Simulation summary

- RbKMgSnTe$_{4}$ [P422]: DFT-PBEsol formation energy -0.72 eV/atom
- TaMoAsP [Imm2]: DFT (r2SCAN) formation energy -0.64 eV/atom
- MnPt3Se8 [C2/m]: SevenNet-l3i5 (machine-learned potential) (remark: doubtful: it includes the strain energy of another functional's geometry) formation energy -0.39 eV/atom
- RuPt$_{2}$AgCu$_{4}$ [R$\bar{3}$m]: DFT-PBEsol formation energy 0.10 eV/atom
- Y$_{4}$PSb$_{3}$ [Cmmm]: hybrid DFT (HSE06) (remark: doubtful: it includes the strain energy of another functional's geometry) formation energy -1.47 eV/atom
- Mn$_{5}$In$_{2}$Al [I4/mmm]: MACE-MPA-0 (machine-learned potential) (remark: doubtful: it relaxed to a cell whose proportions differ from the given one's by over 8%) formation energy 0.05 eV/atom
- Sc5NbRu8In2 [P2/m]: r2SCAN+SOC (remark: doubtful: it includes the strain energy of another functional's geometry) formation energy -0.50 eV/atom
- HgMn$_{3}$S$_{2}$Te$_{2}$ [R3m]: DFT-PBEsol formation energy -0.13 eV/atom
- TaPt6Pb [Amm2]: BEEF-vdW (remark: doubtful: it includes the strain energy of another functional's geometry) formation energy -0.34 eV/atom
- WMoS$_{2}$Te$_{2}$ [P$\bar{3}$m1]: DFT (LDA) (remark: doubtful: it includes the strain energy of another functional's geometry) formation energy -0.57 eV/atom
- Ba$_{4}$Au$_{2}$BiP [Pmmm]: DFT (r2SCAN) formation energy -1.04 eV/atom
- WNb$_{3}$S$_{7}$Te [Pm]: r2SCAN+rVV10 formation energy -1.09 eV/atom
- L12 TaIr$_{3}$: optB88-vdW formation energy -0.69 eV/atom
- CoPS [P2$_{1}$/c]: DFT-PBEsol formation energy -0.71 eV/atom
- MgAu2Ga [Fm-3m]: hybrid DFT (HSE06) formation energy -0.39 eV/atom
- V$_{4}$Mo$_{3}$Ir [P4/mmm]: DFT (LDA) formation energy -0.21 eV/atom